Calculated properties

GGA-PBEsol gives a Pb-on-Bi substitution (PbBi) (6-fold site) in Bi$_2$FeLaO$_6$ in R3 (1 out of 8) a total spin magnetic moment of the cell of 19 μB and a highest spin magnetic moment among all atomic sites of 3.933 μB. r²SCAN+rVV10 gives S$_5$Te$_3$TiVW$_2$ in Cm (remark: doubtful) a density of states N(E) averaged over approximately E$_F$ ± 0.4 eV of 0.429 states/eV per atom. HSE gives GaS$_3$Sb$_3$SeTe$_2$ in Cm a computed E$_{gap}$ of 0.8 eV. GGA-PBEsol predicts that a (100) film of MnAlGe (about 8 Å thick, with Fe for the outermost Mn) has a computed E$_{gap}$ of 0.0 eV. GGA-PBEsol predicts that a Pd-on-Pt substitution (PdPt) (11-fold site) in Pt$_2$Si in P31m (1 out of 18) has an energy of substitution of -0.4 eV. r²SCAN gives an In-on-Mg substitution (InMg) in GaMgNi$_2$ in Fm$\bar{3}$m (1 out of 8) an energy of substitution of 0.5 eV. HSEsol predicts that the (11$\bar{2}$0) surface plane of HgS$_2$Zn in P3m1 (7.9-Å-thick slab) has an IP of 6.6 eV. GGA-PBE predicts that Cd substituting for Al in zinc-blende AlAs in F-43m (1 in 27) has an a of 5.743 Å, a mean distance between the dopant and its 4 nearest neighbours of 2.619 Å and a ΔV/V (per-atom volumes) of 0.763 %. HSE gives AlAs$_2$Ga in Cm a computed E$_{gap}$ of 1.9 eV. rev-vdW-DF2 gives a freestanding sheet of 3R-NbS$_2$ in R3m (2-layer) (remark: doubtful: differences from other cells or methods may come from unequal k-meshes, smearings or other settings) a cleaving energy of 0.4 J m⁻². GGA-PBE predicts that a neutral O vacancy (VO) (site 2 of 3) in O$_2$Si in Ima2 (36-atom supercell, O-rich conditions) (remark: doubtful: it includes the strain energy of another functional's geometry) has an energy of formation of 5.0 eV. GGA-PBE predicts that the (110) surface plane of O$_4$SnTi in I4$_1$md (7.1-Å-thick slab) has an IP of 7.8 eV.